| Compound | System | Theory | Remark | Arrhenius activation energy of the surface reaction starting from the adsorbed state at 250 °C [eV] | log10[k(250 °C)/s⁻¹] for the adsorbed precursor state reacting | Base-10 logarithm of the reverse rate coefficient in s⁻¹ at 250 °C | log10 γ (γ = reaction probability per collision) at 250 °C |
|---|---|---|---|---|---|---|---|
| methylated amorphous SiO2 (a model of SiOCH), with 2.8 Si-CH3 and 1.4 OH per nm² | reaction O-H* + AlCl3 → O-AlCl2* + HCl, 1.45 nm² cell, gas at 10 Pa | transition-state theory on rev-vdW-DF2//r2SCAN+rVV10 | this method missed its lab check on sticking probabilities; a lower path may exist; one patch of a glass that a learned potential made; the slab may have a lower form | 0.56 | 7.4 | 11.9 | 0.0 |
| amorphous Si₃N₄ surface with 4.3 NH₂ nm⁻² and 4.3 NH nm⁻² | reaction N-H* + SiH3(NSi2H6) → N-SiH2(NSi2H6)* + H2, 1.16 nm² periodic slab, gas held at 10 Pa | transition-state theory on ωB97M-V//r2SCAN+rVV10 | r2SCAN+rVV10 missed its lab check on sticking probabilities; a lower path may exist; an unconfirmed saddle; its edge-sharing tetrahedra may be unusually reactive; one patch of a glass that a learned potential made; the slab has a lower form; with estimated vibrations | 1.16 | 0.9 | -4.8 | -10.1 |